In2Ti2Ta2N3 [R-3m] by r2SCAN meta-GGA -> net magnetization 0.00 μB per atom
Zn2PtO4 [P1] by derived from HSE06, and from the study of doping limits (r2SCAN, against HSE06's band edges) -> doping-limit window width 0.66 eV
Li2Ag8Pb5Mg5S20 [C2], (201) slab by r2SCAN+rVV10 -> E_surf 0.50 J m⁻²
VW4Bi [P4/nmm] by r2SCAN meta-GGA (remark: the magnetic order is undecided) -> net magnetization 0.23 μB per atom
NiGa2O4 [Imma] by r2SCAN meta-GGA -> net magnetization 0.00 μB per atom
RhPd5 [P-3m1], (0001) slab by r2SCAN meta-GGA -> E_surf 1.50 J m⁻²
In8W7Se15S7 [P-3] by r2SCAN meta-GGA -> shear modulus 16 GPa, Young's modulus of elasticity 39 GPa
LiSr2Mg2ScN4 [P21/c] by r2SCAN meta-GGA -> net magnetization 0.00 μB per atom
Mg20PdZr9O40 [C2/m] by PBE0 -> computed Eg (with SOC) 4.55 eV, theoretical density 3.82 g/cm^3, formation energy ΔEcp relative to the most competing phases 89 meV per atom
Cu3PSe2S2 [Pmn21] by r2SCAN meta-GGA -> net magnetization 0.00 μB per atom
HfSn2GeO8 [I-42m] by HSE06 hybrid DFT -> computed Eg 3.93 eV
La2HfO5 [Pnma] by r2SCAN meta-GGA -> ΔHf -3.77 eV atom⁻¹
MgAl2O4 spinel [Fd-3m], (100) surface by r2SCAN meta-GGA -> ionisation energy 6.50 eV
As2TeSe2 [C2/m] by HSE06 hybrid DFT -> computed Eg 1.01 eV [observed: As2TeSe2 (amorphous): optical gap 1.01 eV (optical absorption edge)]
Co2SiP [C2/m] by r2SCAN meta-GGA -> ΔHf -0.35 eV atom⁻¹
Ta27Se8S4 [C2/m] by a learned potential, on slabs that it relaxed and DFT didn't -> Wulff-averaged surface energy from slabs optimized by a machine learning interatomic potential without DFT relaxation 1.04 J m⁻², area fraction of the dominant facet family in the Wulff shape (MLIP-relaxed slabs, no DFT relaxation) 55 %, flatness of the equilibrium crystal shape from slabs relaxed with a machine-learning potential rather than DFT 3.11, Wulff shape elongation (MLIP-relaxed slabs, no DFT relaxation) 1.16, ECS sphericity from MLFF-relaxed slabs without DFT relaxation 0.73
KBa7Bi3Se3 [R3] by r2SCAN meta-GGA -> high-frequency dielectric constant ε∞ (r2SCAN) 7.97
Nb6HgBi [Cmcm] by r2SCAN meta-GGA -> atomic volume 20.6 A^3/atom
HfSiO4 [P21/c] by HSE06 hybrid DFT -> computed Eg 6.13 eV [observed: HfSiO4 (amorphous): band gap 6.0 eV]
CaIr2C [P4/mmm] by r2SCAN meta-GGA -> theoretical density 10.07 g/cm^3, atomisation energy per atom 6.21 eV atom⁻¹, electronic DOS g(EF) 0.39 per eV per atom
CaSi(BO3)2 [R-3] by r2SCAN meta-GGA -> ΔHf -2.90 eV atom⁻¹
NaZrPd6 [P4/mmm], (101) slab by r2SCAN meta-GGA -> E_surf 1.53 J m⁻²
RbNbO3 [P4mm] by r2SCAN+rVV10 -> ΔHf -2.76 eV atom⁻¹
KTi3Nb2N6 [P-3m1] by r2SCAN meta-GGA -> atomic volume 11.0 A^3/atom